Computed values

crystal  case  method  remark  effective coordination number in cation layer 1 (counted from the face with the higher vacuum level)  effective coordination number in cation layer 2 (counted from the face with the higher vacuum level)  effective coordination number in cation layer 3 (counted from the face with the higher vacuum level)  effective coordination number in cation layer 4 (counted from the face with the higher vacuum level)  effective coordination number in cation layer 5 (counted from the face with the higher vacuum level)  effective coordination number in cation layer 6 (counted from the face with the higher vacuum level)
a free-standing (011) film of 8 cation layers cut from monoclinic (P21/c) Hf0.5Zr0.5O2  Hf and Zr in alternate planes, with 1 NH3 taken up on each face per 38 Å² cell  r2SCAN+rVV10  not checked against measurements; sensitive to the arrangement of H  5.8  6.6  6.8  6.7  6.7  6.8
a free-standing (100) film of 8 cation layers cut from tetragonal (P42/nmc) ZrO2  indexed on a 3.6 × 3.6 × 5.2 Å cell, with 3 × (O added as a peroxide) on each face per 37 Å² cell  r2SCAN+rVV10  not checked against measurements; it may have no barrier to the lower form; only metastable  6.7  7.1  6.8  6.9  6.7  7.3